formula & symmetry & system & method & shortest Hf–As bond length, q = +1 [Å] & Hf dopant offset from the lattice site at q = +1 [Å] \\
\hline
ordered In0.75Al0.25As & P-43m & Hf_Al, alloy with ordered site occupancies & hybrid DFT (HSE06) & 2.60 & 0.01 \\